First-principles data

With transition-state theory on r2SCAN+rVV10 (no better than guessing on published processes), we obtain for the initial uptake of bis(ethylbenzene)molybdenum with no inhibitor on TiN(100) (bare) versus OH-terminated a-SiO₂ at 4.1 per nm² (precursor supplied at 10 Pa) (remark: this method missed its lab check on sticking probabilities; first steps on ideal surfaces, not a film's selectivity; one patch of a glass that a learned potential made; the limits are for a further step that takes 1 s or no time; the slab has a lower form; this approach missed its lab check on selectivity; uptake on SiO2 is rough; uptake on TiN(100) may be too high) a lower limit of lg(r_TiN(100)/r_SiO₂) at 150 °C of 1.9, a lower limit of lg(r_TiN(100)/r_SiO₂) at 250 °C of 1.5, a lower limit of lg(r_TiN(100)/r_SiO₂) at 350 °C of 1.3, an upper end of the estimated range of log10 of the TiN(100)-to-SiO₂ uptake rate ratio at 150 °C of 7.4, an upper end of the estimated range of log10 of the TiN(100)-to-SiO₂ uptake rate ratio at 250 °C of 5.4 and an upper end of the estimated range of log10 of the TiN(100)-to-SiO₂ uptake rate ratio at 350 °C of 6.7.